Calculated properties

| formula | space group | method | remark | energy of mixing from BaHBr2 and BaHCl2 in the P2/m structure [meV/atom] |
|---|---|---|---|---|
| BaHBrCl | Pm | hybrid DFT (HSE06) | doubtful: it includes the strain energy of another functional's geometry | 12.18 |